First-principles data

Benzaldehyde adsorbed on Mo(110) (clean surface) (supercell area of 1.12 nm²) was studied in transition-state theory on r²SCAN+rVV10, where its Arrhenius activation energy of molecular desorption (250 °C) equals 4.74 eV, its log10 of the prefactor of molecular desorption in s⁻¹ (250 °C) equals 19.7, its log10 of the rate constant of molecular desorption in s⁻¹ (150 °C) equals -36.7, its log10 of the rate constant of molecular desorption in s⁻¹ (250 °C) equals -25.9, its log10 of the rate constant of molecular desorption in s⁻¹ (350 °C) equals -18.6 and its log10 of the rate constant of molecular desorption in s⁻¹ (450 °C) equals -13.3.
Within HSE06 on r²SCAN geometries, a Zn atom (bonded to 4 O; to 5 O without the defect; 3.96 Å from the defect) at interstitial H (charge -1; as a hydroxyl; nearest metals In at 2.3 Å, Zn at 2.5 Å, In at 2.6 Å, Zn at 2.8 Å and In at 2.9 Å) in amorphous In-Ga-Zn oxide (In:Ga:Zn = 4:2:3) (remark: such values missed their lab check; a learned potential made the glass; metals trap two of the electrons, and in HSE06 such forms are almost never as stable as charge +1; includes a lasting rearrangement of the glass; the sign means little, as η is near 1) is found to have a quadrupole coupling C_Q of ⁶⁷Zn of -19.6 MHz.
Within r²SCAN, a Ga atom (neighbours O at 1.82, 1.84 and 1.86 Å; H at 1.67 Å; nearest metal Zn at 2.96 Å; 1.67 Å from the defect) at an O vacancy holding one H (charge -1; as H on metal; the missing O was bonded to 1 In, 1 Ga and 2 Zn; nearest metals Ga at 1.9 Å, Zn at 2.0 Å, Zn at 2.3 Å, In at 2.9 Å and Zn at 3.5 Å) in amorphous In-Ga-Zn oxide (In:Ga:Zn = 1:3:6) (remark: such values missed their lab check; a learned potential made the glass; it may ionize in a larger cell; metals trap two of the electrons, and in HSE06 such forms are almost never as stable as charge +1) is found to have a quadrupole coupling C_Q of ⁷¹Ga of 23.7 MHz and a field-gradient asymmetry η of 0.11.
Within optB88-vdW//rev-vdW-DF2, the elementary reaction chain-C6* → CCCC* + C2* on NiSi(111) (Ni/Si termination) (chain-C6: a chain of bare carbon atoms) (remark: not checked against measurements; the surface itself rearranges) is found to have a reaction energy (each species adsorbed separately) of -0.30 eV.
single Ti atom on freestanding 1T-TiS2 monolayer with two S vacancies at nearest sites on opposite faces (at the minimum-energy position) was studied in r²SCAN+rVV10, where its distance from the sheet's mid-plane equals 0.54 Å, its Bader charge of Ti equals 1.67 e, its Hirshfeld moment of Ti equals 0.04 μB, its net spin moment equals 0 μB, its shortest Ti-S distance equals 2.31 Å and its shortest Ti-Ti distance equals 2.69 Å.
Within harmonic transition-state theory on r²SCAN+rVV10//rev-vdW-DF2, the splitting of surface-bound MoNI3 into surface-bound MoNI2 and one iodine adatom on the (001) face of beta-Mo2N terminated by molybdenum and nitrogen (remark: the same calculation in rev-vdW-DF2 missed its lab check on barriers; the program warned about an electronic state) is found to have a log10 of the forward rate constant in s⁻¹ (200 °C) of 11.9, a log10 of the forward rate constant in s⁻¹ (300 °C) of 12.0, a log10 of the forward rate constant in s⁻¹ (400 °C) of 12.0 and a log10 of the backward rate constant in s⁻¹ (300 °C, per site at unit coverages) of 7.5.
the breaking of the In-P bond in a cluster model of InP, InCl2(H2O)-PH2, on reaction with H3PO4 in the aqueous phase (3 additional explicit waters, etchant concentration 1 mol/L, via initial coordination of the entering group to the metal) was studied in ωB97M-V/C-PCM//B3LYP-D4 (remark: this method missed its lab check; the metal has fewer neighbors than in many solids, so may react far more easily than its film; the metal may hold too few waters; ωB97M-V's barriers on metals are below measured ones), where its Gibbs energy barrier at 25 °C (largest rise from the reactants or any minimum reached first) equals 64.9 kJ/mol and its log10 of the Eyring rate per bond in s⁻¹ (25 °C, 1 mol/L of etchant) equals 1.4.
Within r²SCAN+rVV10, the reaction O-H* + HfCl4 → O-HfCl3* + HCl on a-TiO2 with a surface OH coverage of 4.1 per nm² (supercell area of 1.46 nm²) (remark: one patch of a glass that a learned potential made) is found to have a Bader charge of the reacting H atom at the transition state of 0.47 e, a Bader charge of the reacting Hf atom at the transition state of 2.54 e and a Bader charge of the reacting Cl atom at the transition state of -0.51 e.